## Ti5Al2C3 MAX phase, neutral C vacancy defect (Vac_{C}), Wyckoff 6c, x = 0, y = 0, z = 0.36, carbon-rich
r²SCAN results
formation energy: 2.7 eV